Calculated properties

PBEsol on r2SCAN+rVV10 geometries run on a free-standing (100) film of 6 cation layers cut from antipolar orthorhombic (Pbca) Hf0.5Zr0.5O2, indexed on a 10.0 × 5.2 × 5.1 Å cell, Hf and Zr in alternate planes, with 1 NH3 taken up on each face per 27 Å² cell (remark: not checked against measurements) finished: γ_surf (mean of both faces, relative to the crystal and free NH3 at 0 K) = 0.93 J/m2, ΔE vs. bulk m-phase (P21/c) and free NH₃ at 0 K = 296.0 meV per cation, ΔE_bulk of the parent phase relative to the m-phase (P21/c) = 40.9 meV per cation